According to vdW-DF-cx, famatinite-type Cu₃SbSe₄ has a density of states within about 0.4 eV of the Fermi level of 0.379 states/eV per atom.
At the r²SCAN+SOC level, Ti₃Rh₆Sn₂Ge (space group Immm) shows a density of states within about 0.4 eV of the Fermi level of 0.489 states/eV per atom and an energy of mixing from TiRh2Sn and TiRh2Ge in the I4/mmm structure of 1.997 meV/atom.
At the PBEsol level, MgPt₂Ga (space group I4/mmm) shows a density of states within about 0.4 eV of the Fermi level of 0.244 states/eV per atom.
At the PBEsol level, Ta₄Nb (space group I4/m) shows a density of states within about 0.4 eV of the Fermi level of 1.331 states/eV per atom.
According to WC, a neutral cadmium-on-lithium antisite defect in Li₂CdGe (space group Fm3̄m) (32 atoms/cell) has a density of states within about 0.4 eV of the Fermi level of 0.254 states/eV per atom.
According to WC, Cd substituting for Al (13-fold site) in TiFe2Al5 (space group I4/mmm) (1 in 20) has a density of states within about 0.4 eV of the Fermi level of 0.697 states/eV per atom, a spin polarisation near the Fermi level of -54.82 %, a net spin moment of the cell of 15.91 μB and a largest spin moment on one atom of 2.165 μB.
At the PBEsol level, substitutional tin on the gallium site in D03 Fe₃Ga (12.5% Sn doping) shows a density of states within about 0.4 eV of the Fermi level of 0.956 states/eV per atom, a spin polarisation near the Fermi level of -26.28 %, a net spin moment of the cell of 46.85 μB and a largest spin moment on one atom of 2.460 μB.
At the PBEsol level, a neutral missing aluminum atom (site 1 of 6) in Ir₃RhAl₆ (space group P3m1) (30 atoms/cell) shows a density of states within about 0.4 eV of the Fermi level of 0.443 states/eV per atom.
According to r²SCAN+rVV10, CoFe (space group P6̄m2) has a density of states within about 0.4 eV of the Fermi level of 0.978 states/eV per atom, a spin polarisation near the Fermi level of -73.85 % and a largest spin moment on one atom of 2.745 μB. As measured, CoFe (CuZn type, Pm-3m) has an ordered moment of 3 μB (for Fe, ordered state).
At the TPSS level, Si substituting for C in Mo2C (space group Pbcn) (1 in 8) shows a density of states within about 0.4 eV of the Fermi level of 0.606 states/eV per atom.
According to optB88-vdW, substitutional chromium on the manganese site in a sheet of VMn₃Te₈ (1 of 9 replaced) has a density of states within about 0.4 eV of the Fermi level of 0.503 states/eV per atom, a spin polarisation near the Fermi level of 39.42 % and a largest spin moment on one atom of 3.127 μB.
According to HSE06, LaIrZn (space group Pnma) has a density of states within about 0.4 eV of the Fermi level of 0.428 states/eV per atom.
At the BEEF-vdW level, WHfTe3S (space group Cm) shows a density of states within about 0.4 eV of the Fermi level of 0.627 states/eV per atom.
At the TM level, NbW₄S₅Se₅ (space group Cm) shows a density of states within about 0.4 eV of the Fermi level of 0.253 states/eV per atom.
At the PBEsol level, Ti₆Ga₂C (space group P4/mmm) shows a density of states within about 0.4 eV of the Fermi level of 1.013 states/eV per atom.
According to r2SCAN, V₂TiMoS₈ (space group Pmm2) has a density of states within about 0.4 eV of the Fermi level of 0.373 states/eV per atom, a spin polarisation near the Fermi level of 21.30 % and a largest spin moment on one atom of 0.884 μB.